Simulation summary

HSnPO3, sheet, +2.25% uniaxial strain in its plane, at right angles to a shortest lattice vector by DFT (PBEsol) => electron affinity (EA) 2.0 eV
InGaScAlO6 in R3, under uniaxial strain of -1% in the [0001] direction by DFT (PBEsol) => unit cell dimension a 5.181 Å, lattice constant c 13.61 Å, volumetric mass density 5.549 g/cm3, mean nearest-neighbor separation 1.962 Å, smallest first-neighbour distance of gallium 1.964 Å, longest Ga–X distance (X = first-shell neighbor) 2.107 Å
SrAl2ZrO6 in R32 by DFT (PBE) (remark: doubtful: it includes the strain energy of another functional's geometry) => formation enthalpy -2.9 eV atom⁻¹
wurtzite InN in P6_3mc, P = 4.5 GPa by DFT (r2SCAN) => minimum optical phonon frequency ω_min at the Γ point (imaginary modes negative) 84.89 cm^-1
PbZrO3 in Pm-3m, at the lattice parameters of PbTiO3 by B3LYP => calculated direct band gap 3.994 eV
PbTiBr6, two-dimensional crystal, uniaxially strained by +1.6% along a shortest lattice vector by hybrid DFT (HSE06) => calculated direct band gap 2.389 eV
Fe3CoB4 in Imm2, under uniaxial strain of +1% in the [100] direction by DFT (PBE) => calculated band gap Eg 0.0 eV
CdZn2S2Te in P3m1, -1% biaxial strain in the (11-20) plane by Stillinger-Weber (force field) => atomic volume 24 Å³/atom
Ba4Cu2P3Cl3 in C2/m by DFT (PBEsol) => harmonic average of the effective mass of holes over crystal directions 0.784 m_0
FePd6Au in P4/mmm, (110) plane strained biaxially by +1% by DFT (PBEsol) => total magnetic moment per atom 0.6 μB per atom
TlInAsBr in Fmmm, (100) plane strained biaxially by -2% by PET-OMat-S (machine-learned potential) => atomic volume 30 Å³/atom
ordered Al0.75Ga0.25As in P3m1 by PBE+rVV10L => calculated band gap Eg 1.1 eV; vs experiment: Al0.75Ga0.25As (alloy, F-43m): band gap = 2.0 eV (300 K, indirect, Schottky barrier photoresponse)
wurtzite AlN, -1.5% biaxial strain in (0001), no Poisson relaxation by MACE-MPA-0 (machine-learned potential) => minimum optical phonon frequency ω_min at the Γ point (imaginary modes negative) 221.4 cm^-1
Al5BN6 in P3m1, at 2.5 GPa by DFT (r2SCAN) => unit cell dimension a 3.021 Å, lattice constant c 14.56 Å, volumetric mass density 3.314 g/cm3, mean nearest-neighbor separation 1.795 Å, smallest first-neighbour distance of nitrogen 1.510 Å, longest N–X distance (X = first-shell neighbor) 1.896 Å
Sr2MgReO6 in Fm-3m, [001], [110] shear strain component = +2.25% by DFT (PBE) => total magnetic moment per atom 0.1 μB per atom
GeSSe, two-dimensional crystal by hybrid DFT (HSE06) (remark: doubtful) => ionization potential 6.5 eV